Simulation summary

According to r2SCAN meta-GGA, the AgGeP3Si (001) surface [Cm, #8] (remark: on the GeP side of (001), N next to Ge, H to P) has a dissociation barrier of adsorbed NH3 (r2SCAN) of 0.71 eV, a r2SCAN energy of NH3 fragments coadsorbed on neighboring sites of -0.64 eV and a NH3 dissociation TS energy (r2SCAN) of -0.054 eV.
According to r2SCAN meta-GGA, the (001) surface of Pb2CdO2Br2 [C2/m] (remark: on (001), N next to Pb, H to O) has a dissociation barrier of adsorbed NH3 (r2SCAN) of 1.66 eV, a ΔE‡_diss from NH3(g) (r²SCAN) of 1.38 eV, a r2SCAN energy of NH3 fragments coadsorbed on neighboring sites of 1.37 eV and a NH3 dissociation TS energy (r2SCAN) of 1.384 eV.
At the r2SCAN meta-GGA level, the (10-1) surface of Hf2ZrC2 [C2/m] (remark: on (10−1), N next to Hf, H to C and Hf) shows a dissociation barrier of adsorbed NH3 (r2SCAN) of 0.73 eV and a NH3 dissociation TS energy (r2SCAN) of -0.386 eV.
According to r2SCAN meta-GGA, the CaCo2Si3 (001) surface [I4/mmm, #139] (remark: on the first side of (001), N next to Ca and Co, H to Co) has a dissociation barrier of adsorbed NH3 (r2SCAN) of 0.60 eV, a NH3 dissociation TS energy (r2SCAN) of -0.18 eV and a r2SCAN energy of NH3 fragments coadsorbed on neighboring sites of -2.15 eV.
At the r2SCAN meta-GGA level, the Cu4EuP3 (102) surface [P4/mmm, #123] (remark: on (102), N next to Eu, H to Eu and P) shows a dissociation barrier of adsorbed NH3 (r2SCAN) of 1.41 eV, a ΔE‡_diss from NH3(g) (r²SCAN) of 0.59 eV and a NH3 dissociation TS energy (r2SCAN) of 0.589 eV.
According to r2SCAN meta-GGA, the La2O3Y (10-12) surface [P-3m1, #164] (remark: on (10−12), N next to La and Y, H to La) has a dissociation barrier of adsorbed NH3 (r2SCAN) of 0.89 eV, a r2SCAN energy of NH3 fragments coadsorbed on neighboring sites of -2.07 eV and a NH3 dissociation TS energy (r2SCAN) of -0.101 eV.
According to r2SCAN meta-GGA, the (131) surface of ZnSc6S4 [C2/m] (remark: on (131), next to Sc) has a dissociation barrier of adsorbed NH3 (r2SCAN) of 0.81 eV, a NH3 dissociation TS energy (r2SCAN) of -0.137 eV and a r2SCAN energy of NH3 fragments coadsorbed on neighboring sites of -2.32 eV.
According to r2SCAN meta-GGA, the (10-12) surface of Sc3P2Se [P-3m1] (remark: on (10−12), N next to Sc, H to P and Sc) has a dissociation barrier of adsorbed NH3 (r2SCAN) of 1.40 eV, a ΔE‡_diss from NH3(g) (r²SCAN) of 0.34 eV, a r2SCAN energy of NH3 fragments coadsorbed on neighboring sites of 0.23 eV and a NH3 dissociation TS energy (r2SCAN) of 0.338 eV.
At the r2SCAN meta-GGA level, the (001) surface of LaMnSi [P4/nmm] (remark: on (001), N next to La, H to La and Si) shows a dissociation barrier of adsorbed NH3 (r2SCAN) of 0.89 eV, a ΔE‡_diss from NH3(g) (r²SCAN) of 0.20 eV and a NH3 dissociation TS energy (r2SCAN) of 0.195 eV.
At the r2SCAN meta-GGA level, the Au3In5La2 (132) surface [Cmc21, #36] (remark: on the In side of (132), N next to La, H to Au and La) shows a dissociation barrier of adsorbed NH3 (r2SCAN) of 1.12 eV, a ΔE‡_diss from NH3(g) (r²SCAN) of 0.08 eV, a r2SCAN energy of NH3 fragments coadsorbed on neighboring sites of -0.29 eV and a NH3 dissociation TS energy (r2SCAN) of 0.083 eV.
At the r2SCAN meta-GGA level, the NbTa6 (21-31) surface [R-3, #148] (remark: on (21−31), next to Nb and Ta) shows a dissociation barrier of adsorbed NH3 (r2SCAN) of 0.58 eV, a r2SCAN energy of NH3 fragments coadsorbed on neighboring sites of -2.53 eV and a NH3 dissociation TS energy (r2SCAN) of -0.412 eV.
At the r2SCAN meta-GGA level, the Ge2HfZn (112) surface [P4/nmm, #129] (remark: on (112), N next to Hf, H to Ge and Hf) shows a dissociation barrier of adsorbed NH3 (r2SCAN) of 1.17 eV, a r2SCAN energy of NH3 fragments coadsorbed on neighboring sites of -0.90 eV and a NH3 dissociation TS energy (r2SCAN) of -0.156 eV.
At the r2SCAN meta-GGA level, the L10 AuCu (101) surface [P4/mmm, #123] (remark: on (101), N next to Cu, H to Au and Cu) shows a dissociation barrier of adsorbed NH3 (r2SCAN) of 1.86 eV, a ΔE‡_diss from NH3(g) (r²SCAN) of 1.35 eV and a NH3 dissociation TS energy (r2SCAN) of 1.354 eV.
According to r2SCAN meta-GGA, the Cu3Ga2Sr (100) surface [Cmcm, #63] (remark: on the SrCu side of (100), N next to Sr, H to Cu and Sr) has a dissociation barrier of adsorbed NH3 (r2SCAN) of 0.62 eV and a NH3 dissociation TS energy (r2SCAN) of -0.12 eV.
At the r2SCAN meta-GGA level, the Sc5Te2 (010) surface [Cmcm, #63] (remark: on the second side of (010), next to Sc) shows a dissociation barrier of adsorbed NH3 (r2SCAN) of 0.97 eV, a ΔE‡_diss from NH3(g) (r²SCAN) of 0.04 eV, a r2SCAN energy of NH3 fragments coadsorbed on neighboring sites of -2.05 eV and a NH3 dissociation TS energy (r2SCAN) of 0.044 eV.
According to r2SCAN meta-GGA, the (001) surface of ZrInAl [I41/amd] (remark: on (001), N next to Zr, H to In and Zr) has a dissociation barrier of adsorbed NH3 (r2SCAN) of 1.67 eV, a ΔE‡_diss from NH3(g) (r²SCAN) of 0.64 eV and a NH3 dissociation TS energy (r2SCAN) of 0.645 eV.
At the r2SCAN meta-GGA level, the La3Sn (221) surface [Pm-3m, #221] (remark: on (221), next to La) shows a dissociation barrier of adsorbed NH3 (r2SCAN) of 0.62 eV, a NH3 dissociation TS energy (r2SCAN) of -0.207 eV and a r2SCAN energy of NH3 fragments coadsorbed on neighboring sites of -2.34 eV.
At the r2SCAN meta-GGA level, the Au4Ge2La (131) surface [Cmmm, #65] (remark: on (131), N next to La, H to Ge and La) shows a dissociation barrier of adsorbed NH3 (r2SCAN) of 1.40 eV, a ΔE‡_diss from NH3(g) (r²SCAN) of 0.35 eV and a NH3 dissociation TS energy (r2SCAN) of 0.348 eV.
According to r2SCAN meta-GGA, the AuLa2 (001) surface [Pnma, #62] (remark: on (001), next to La) has a dissociation barrier of adsorbed NH3 (r2SCAN) of 0.71 eV, a r2SCAN energy of NH3 fragments coadsorbed on neighboring sites of -2.05 eV and a NH3 dissociation TS energy (r2SCAN) of -0.061 eV.
According to r2SCAN meta-GGA, the NTiV2 (001) surface [P4/nmm, #129] (remark: on (001), N next to Ti, H to N and Ti) has a dissociation barrier of adsorbed NH3 (r2SCAN) of 0.96 eV, a ΔE‡_diss from NH3(g) (r²SCAN) of 0.25 eV and a NH3 dissociation TS energy (r2SCAN) of 0.25 eV.